Task: estimate the SevenNet-l3i5 (machine-learned potential) result for a neutral H interstitial in CaMnFeGe2 (I-4m2) (25-atom cell, from the pure elements).
Answer: defect formation energy -0.08 eV

Q: What does PBEsol give for a (001) film of HfSi (about 8 Å thick, with Pt for the outermost Hf)?
A: The work function is 4.89 eV.

Task: estimate the r²SCAN result for Mg2Y3Ag (P4/mmm).
Answer: lattice constant a 3.734 Å and lattice constant c 11.31 Å

Task: estimate the PBEsol result for RbK2Tl3I6 (C2/m) (remark: doubtful: it relaxed to a cell whose proportions differ from the given one's by over 8%).
Answer: volume 43.0 Å³/atom

Task: estimate the HSE06 result for the point defect W(V) in Ti2V2GeSi (P4mm) (1 in 8) (remark: doubtful: it includes the strain energy of another functional's geometry).
Answer: substitution energy 0.64 eV

Q: What does HSE06 give for the neutral point defect V(Ga) (site 7 of 7) in InGa7PSb7 (Cm) (32-atom cell)?
A: The calculated widest gap near the Fermi level is 0.513 eV and the calculated gap between filled and empty levels is 0.000 eV.

Q: What does r²SCAN+D3(BJ)-ATM+SOC give for TaCu5 (P4/mmm)?
A: The density of states within about 0.2 eV of the Fermi level is 0.499 states/eV per atom.

Q: What does BEEF-vdW give for Y substituting for Cr in TiCr2 (Fd-3m) (1 in 16) (remark: doubtful: it includes the strain energy of another functional's geometry)?
A: The substitution energy is 3.61 eV.

Q: What does r²SCAN give for the point defect O(F) (site 3 of 3) in SrGaF5 (C2/c) (1 in 20)?
A: The lattice constant a is 9.282 Å, the lattice constant b is 6.655 Å, the lattice constant c is 7.787 Å, the mean distance from the doped site to its nearest neighbour is 1.864 Å and the change in volume per atom is 0.526 %.

Q: What does WC give for the neutral point defect V(Sc) (next to 2 Se) in Sc6Te2Se (C2/m) (27-atom cell, from the pure elements) (remark: doubtful: it includes the strain energy of another functional's geometry)?
A: The defect formation energy is 0.95 eV.

Q: What does PBEsol+DMFT give for the point defect Cr(Ta) in Ta2N (P-31m) (1 in 18)?
A: The largest lasting moment of a d shell in the paramagnet is 1.423 μB and the largest instantaneous moment of a d shell is 2.455 μB.

Q: What does PBEsol give for the point defect Si(Sn) in AuCu4Sn (F-43m) (1 in 4)?
A: The density of states within about 0.4 eV of the Fermi level is 0.354 states/eV per atom.

Task: estimate the SOGGA result for the (100) surface plane of Pb4GeSe5 (I4) (9.5 Å film).
Answer: ionization energy 4.63 eV

Task: estimate the HSE06 result for the (010) surface of BaAgSbSe3 (P21/m) (6.3 Å film).
Answer: electron affinity 3.48 eV

Task: estimate the r²SCAN result for the neutral point defect V(Al) (site 1 of 3) in InAl3PAs3 (P3m1) (32-atom cell) (remark: doubtful: the moment doesn't fit the electron count, so bands are partly filled on this k-mesh).
Answer: net spin moment of the cell 1.556 μB and largest spin moment on one atom 0.269 μB

Q: What does LDA give for the point defect Sn(Co) (12-fold site) in Co2Al5 (P63/mmc) (1 in 8)?
A: The density of states within about 0.4 eV of the Fermi level is 0.380 states/eV per atom.

Q: What does r²SCAN give for the neutral point defect V(Co) (next to 11 Co and 1 Pd) in Co8Pd (I4/mmm) (27-atom cell)?
A: The mean outward shift of the defect site's first shell of neighbours is -0.003 Å and the largest shift of a host atom is 0.118 Å.

Task: estimate the HSE12s result for the (010) surface plane of Ca2Cu2Ga (C2/c) (11.1 Å film).
Answer: work function 3.12 eV

Q: What does r²SCAN give for the (010) surface of Nb5Te (Cmmm) (6.9 Å film)?
A: The work function is 4.77 eV.

Q: What does mBJ give for the point defect N(O) (site 7 of 8) in Hf2ZrTiO8 (Pm) (12.5% N)?
A: The net spin moment of the cell is 1 μB and the largest spin moment on one atom is 0.554 μB.

Q: What does r²SCAN give for the neutral point defect V(Al) (8-fold site) in NbNi2Al3 (P4/mmm) (24-atom cell)?
A: The mean outward shift of the defect site's first shell of neighbours is -0.018 Å and the largest shift of a host atom is 0.046 Å.

Task: estimate the r²SCAN result for Ag7Cu2 (C2/m).
Answer: density of states within about 0.2 eV of the Fermi level 0.258 states/eV per atom

Q: What does HSE12s give for the (101) surface plane of MgSc3Fe2 (P4/mmm) (11.9 Å film)?
A: The net moment is 0.67 μB/atom.

Q: What does r²SCAN give for the (110) surface plane of TaMnCo2 (Fm-3m) (4.2 Å film)?
A: The net moment is 1.27 μB/atom.

Task: estimate the rev-vdW-DF2 result for Ga8Se3S5 (Cm).
Answer: hole mass (harmonic mean over directions) 0.322 m_e and energy of mixing from GaSe and GaS in the P63/mmc structure 6.207 meV/atom

Task: estimate the r²SCAN result for the neutral point defect V(Ca) in CaHfO3 (Imma) (30-atom cell).
Answer: calculated widest gap near the Fermi level 4.404 eV and calculated gap between filled and empty levels 0.000 eV

Task: estimate the r²SCAN result for the (100) surface plane of Pd7BiTe2 (I4/mmm) (4.3 Å film).
Answer: mean distance to the nearest neighbour 2.614 Å, distance between the film's outermost nuclei 2.743 Å and shortest distance between two atoms 2.521 Å

Task: estimate the LDA result for the (001) surface plane of Pt7Ag5 (C2/m) (6.9 Å film) (remark: doubtful: it includes the strain energy of another functional's geometry).
Answer: surface energy 1.95 J/m2

Q: What does HSE06 give for the (100) surface plane of KBH4 (P42/nmc) (4.6 Å film)?
A: The electron affinity is 0.99 eV.

Task: estimate the optB86b-vdW result for Y8C3N (R-3m).
Answer: density of states within about 0.4 eV of the Fermi level 0.809 states/eV per atom

As measured, AlAs (F-43m) has an electron affinity of 3.5 eV (approximate value).
Task: estimate the PBEsol result for the (11-20) surface plane of wurtzite AlAs (P63mc) (10.0 Å film).
Answer: electron affinity 3.98 eV

Q: What does PET-OMAD-S (machine-learned potential) give for the (10-10) surface plane of SrCa2MgAu4 (R-3m) (4.3 Å film)?
A: The surface energy is 0.67 J/m2.